Computed values

| Formula | Symmetry | System | Theory | Remark | Result |
|---|---|---|---|---|---|
| titanium zinc silicide (TiZn₂Si) | P4/mmm | biaxially strained by -1% in the (001) plane | r2SCAN meta-GGA | - | average DOS within approximately ±0.2 eV of the Fermi level 0.280 states/eV per atom; avg. Fermi velocity v_F 6.599 10⁵ m/s; ΔE vs. the undeformed cell 2.569 meV per atom; average in-plane stress (σ_xx + σ_yy)/2 (tensile > 0) -2.978 GPa |
| beryllium mercury telluride (BeHg₃Te₄) | P-43m | - | r2SCAN meta-GGA | - | lattice parameter a 6.335 Å; crystallographic density D_x 7.321 g/cm3; mean distance to the closest neighbouring atom 2.620 Å; average Te nearest-neighbor distance 2.490 Å |
| Co-Ru compound CoRu₇ | Fm-3m | - | PBEsol+SOC | - | calculated band gap 0.00 eV |
| Ba-Pt-Zn compound BaPt₂Zn₂ | I4/mmm | under 3 GPa pressure | r2SCAN meta-GGA | without LO-TO splitting | top zone-centre optical mode 179 cm⁻¹ |